Computed values

1. alpha-PbO2-type stannic oxide (Pbcn), -1.5% biaxial strain in the (100) plane: rigid-ion Morse (force field) strain energy 5.038 meV per atom, ⟨σ_∥⟩ (tension positive) -4.610 GPa
2. orthorhombic CoPtAgCu (Pmm2): PBEsol bulk modulus 184 GPa
3. orthorhombic Ca₄NiCu₃ (Pmm2): PET-OMat-S (machine-learned potential) lowest Γ-point phonon frequency excluding acoustic modes (imaginary reported as negative) 59.20 1/cm
4. Hf4ZrSnN8 (Amm2), +1.2% uniaxial strain along [010]: r²SCAN calculated E_g^dir 0.875 eV
5. Sc3InO6 (R3): HSE06 calculated E_g^dir 5.632 eV, optical transition energy (median) 9.475 eV
6. cubic Ti₆In₂O (Fm-3m): HSE06 calculated E_g^dir 0.550 eV
7. tetragonal MgCdSe₂ (P-4m2), on the lattice of MgCdS2: r²SCAN calculated band-gap energy 2.34 eV
8. trigonal Mg₄Zn₄Se₇Te (P3m1): HSE06 calculated band-gap energy 1.61 eV
9. B2PAs (R3m), +1.2% biaxial strain in the (10-10) plane: DD-PBE0 calculated E_g^dir 3.332 eV
10. NaAg3HfTe4 (P-43m), +2.4% uniaxial strain along [001]: HSE06 average volume per atom 33.4 Å3/atom
11. V2MoNi (P4/mmm): PBEsol second-order elastic constant C13 190.8 GPa, second-order elastic constant C33 316.3 GPa, second-order elastic constant C44 89.11 GPa, Voigt-Reuss-Hill Poisson ratio ν_VRH 0.338, longitudinal acoustic velocity (polycrystalline average) 6.418 km/s, transverse elastic wave velocity in the polycrystal 3.175 km/s
12. orthorhombic Mg₂Pb₃S₃Se₂ (Imm2), at 2 GPa: HSE06 average volume per atom 23.5 Å3/atom